Benchmark for skutterudite Co2Ge3Te3 (R-3)

Band gap: calculated: r2SCAN meta-GGA 0.71 eV; rev-vdW-DF2 0.46 eV; HSE06 hybrid DFT 1.10 eV | measured: 0.77 eV (n-type)